1. gas-phase dissociation GeHMeCl → GeHCl + CH3: CCSD(T)//ωB97X-D3(BJ) (remark: not checked against measurements) bond cleavage energy at 0 K 1.75 eV
2. H-covered Si(001)-(2×1) whose reaction site has one C atom directly underneath, reaction PH3(g) + H* → PH2* + H2(g) (exchange with a surface group; the two bonds swap partners) at a surface Si atom, 2.36 nm² cell: ωB97M-V//r2SCAN+rVV10 (remark: not checked against measurements) adsorption energy of the reactant before it reacts (negative values mean binding) -0.27 eV, energy of the separated products relative to the separated reactants -0.18 eV, energy change from separated reactants to products still adsorbed on the surface -0.22 eV, ΔE_des of the gaseous product 0.05 eV
3. asymmetric Σ23 high-angle grain boundary of bcc Mo, (5 -14 3)/(-5 -13 6), 40.5°, hosting an O interstitial, site ranked 2 of 86 from the most stable by a learned potential, 0.66 solute atoms per nm²: DFT-r2SCAN closest O-Mo approach 2.09 Å, Bader charge on the oxygen solute -1.24 e, O solute Voronoi volume 11.5 Å3
4. reaction YBr2(g) + e⁻ → YBr⁺(g) + Br(g) + 2e⁻: CCSD(T)//ωB97X-D3(BJ) (remark: not checked against measurements) reaction threshold energy from thermochemistry at 0 K 10.80 eV